Task: estimate the GGA-PBEsol result for tetragonal sodium zinc antimonide in P4/nmm (at a pressure of 1 GPa).
Answer: (ρλ)_c 352.4 10⁻¹⁶ Ω m²

Q: What does GGA-PBEsol give for ε-tantalum(III) nitride in P-62m?
A: The (ρλ)_c is 36.47 10⁻¹⁶ Ω m².

Task: estimate the r²SCAN result for trigonal Mo2ZrCN2 in P3m1 (lattice parameters set to Hf2ZrCN2 values).
Answer: (ρλ)_c 21.44 10⁻¹⁶ Ω m²

Task: estimate the GGA-PBEsol result for L10 NiCu.
Answer: (ρλ)_c 8.609 10⁻¹⁶ Ω m²

Q: What does GGA-PBEsol give for hexagonal SrPd5 in P6/mmm?
A: The (ρλ)_c is 6.981 10⁻¹⁶ Ω m².

Q: What does r²SCAN give for rhombohedral TaWMoC2 in R3m?
A: The (ρλ)_c is 12.79 10⁻¹⁶ Ω m².

Task: estimate the GGA-PBEsol result for hcp zirconium.
Answer: (ρλ)_c 9.520 10⁻¹⁶ Ω m²

Q: What does GGA-PBEsol give for hexagonal beryllium in P6_3/mmc (at a pressure of 10 GPa)?
A: The (ρλ)_c is 25.12 10⁻¹⁶ Ω m².

Task: estimate the RPBE result for hexagonal tungsten monocarbide (at a pressure of 7.5 GPa).
Answer: (ρλ)_c 29.30 10⁻¹⁶ Ω m²

Task: estimate the GGA-PBEsol result for tetragonal HfRhCoAl in P4mm (lattice parameters set to TiRhCoAl values).
Answer: (ρλ)_c 16.24 10⁻¹⁶ Ω m²

Q: What does r²SCAN give for tetragonal Sc2PC2 in I4/mmm (lattice parameters set to Sc2BC2 values)?
A: The (ρλ)_c is 8.378 10⁻¹⁶ Ω m².

Task: estimate the r²SCAN result for hexagonal LiPt in P-6m2.
Answer: (ρλ)_c 33.53 10⁻¹⁶ Ω m²

Task: estimate the GGA-PBEsol result for hexagonal ReC2 in P6_3/mmc (lattice parameters set to ReB2 values).
Answer: (ρλ)_c 3.588 10⁻¹⁶ Ω m²

Q: What does r²SCAN give for PtCuAl4 in I422?
A: The (ρλ)_c is 10.36 10⁻¹⁶ Ω m².

Task: estimate the GGA-PBE result for rocksalt scandium monoarsenide (under biaxial strain of +2.4% in the (001) plane, other dimensions fixed).
Answer: (ρλ)_c 40.07 10⁻¹⁶ Ω m²

Q: What does GGA-PBEsol give for tetragonal W3Ti2 in I4/mmm?
A: The (ρλ)_c is 12.15 10⁻¹⁶ Ω m².

Q: What does r²SCAN give for tetragonal YPd2Si2 in I4/mmm?
A: The (ρλ)_c is 7.523 10⁻¹⁶ Ω m².

Q: What does GGA-PBE give for hcp zinc metal (-2.4% (0001) biaxial strain)?
A: The (ρλ)_c is 8.480 10⁻¹⁶ Ω m².

Q: What does GGA-PBEsol give for tetragonal NaZnGe in P4/nmm?
A: The (ρλ)_c is 47.64 10⁻¹⁶ Ω m², the Hill-averaged Poisson ratio is 0.274, the longitudinal sound velocity v_l (polycrystalline) is 3.789 km/s, the polycrystalline transverse sound velocity is 2.115 km/s and the Debye temperature derived from elastic moduli is 258.9 K.

Task: estimate the GGA-PBEsol result for tetragonal vanadium diantimonide in I4/mcm.
Answer: (ρλ)_c 11.79 10⁻¹⁶ Ω m²

Task: estimate the r²SCAN result for tetragonal CaRh2P2 in I4/mmm.
Answer: (ρλ)_c 13.27 10⁻¹⁶ Ω m²

Q: What does r²SCAN give for CaZn5 in P6/mmm (on the lattice of CaCu5)?
A: The (ρλ)_c is 10.51 10⁻¹⁶ Ω m².

Q: What does GGA-PBEsol give for tetragonal WSiAs in P4/nmm (lattice parameters set to NbSiAs values)?
A: The (ρλ)_c is 12.53 10⁻¹⁶ Ω m².

Task: estimate the GGA-PBEsol result for tetragonal Ti2CuAl in I4/mmm.
Answer: (ρλ)_c 10.93 10⁻¹⁶ Ω m²